Computed values

When Li₂YScSe₄ [No. 10] is calculated with DFT (LDA), the bulk elastic modulus is 55 GPa.